Computed values

Ni3Sn-type Ti3In by DFT (LDA) → DOS near E_F (about ±0.2 eV) 1.050 states/eV per atom
monoclinic SnMoSe3Te in #6 by rev-vdW-DF2 → ΔE_f -0.2 eV/atom
Ti5C4 in I4/m by DFT-r2SCAN → ΔE_f -1.0 eV/atom
tetragonal Mn4FePtNi4 in #99 by optB88-vdW → net spin moment 1.9 μB per atom
cubic TiSe2 in #205 by LDA+SOC → DOS near E_F (about ±0.4 eV) 0.984 states/eV per atom
monoclinic Sc5InN6 in #10 by DFT-PBEsol → calculated band-gap energy 0.4 eV
MoV3S4Se4 in P3m1 by rev-vdW-DF2 → theoretical density 5.187 g/cm³, average nearest-neighbor distance ⟨d_NN⟩ 2.420 Å, lattice parameter along the a axis 3.244 Å, c-axis lattice parameter 24.34 Å, ⟨d⟩ from the V site to its 6 NNs 2.431 Å
MgAuP in P63/mmc by revTPSS → DOS near E_F (about ±0.2 eV) 0.200 states/eV per atom
Y2CoNi4Si3 in P-4m2, on the lattice of Y2CoNi4Ge3 by DFT-PBEsol → calculated band-gap energy 0.0 eV
Mn2Ni2Au in P4/mbm by DFT-HSE06 → DOS near E_F (about ±0.2 eV) 0.370 states/eV per atom, spin polarisation of the electronic states near the Fermi level -36.75 %, largest local magnetic moment (spin contribution) 3.965 Bohr magnetons
PtGe6S2Se5 in C2/m, at 0.5 GPa by DFT-PBEsol → distance from Ge to its farthest first-shell neighbor 2.992 Å, relative volume variation -1.095 %
tetragonal LaAg2SbO2Se2 in #99 by SevenNet-0 (machine-learned potential) → ΔE_f -1.3 eV/atom
cubic KHgBr3 in #221 by PET-MAD-S 1.6 (machine-learned potential) → atomic volume 34 Å^3/atom
rhombohedral KNbO3 by DFT (LDA) → electron effective mass m* 0.51 m₀
SrBa3Au4 in P3m1, on the lattice of SrCa3Au4 by PET-OMAD-S (machine-learned potential) → B_0 26 GPa
orthorhombic AuS2Cl in #20 by HSE06+D3 → atomic volume 25 Å^3/atom